LAK on r2SCAN geometries predicts that an O atom (bonded to 2 In and 1 Ga at 1.86 to 2.18 Å) in non-crystalline InGaZnO4 formed by cooling at 270 kelvin per picosecond (melt-quench model no. 7, without defects) (remark: such values missed their lab check; a learned potential made the glass; the sign means little, as η is near 1) has a ¹⁷O QCC (C_Q) of 4.15 MHz.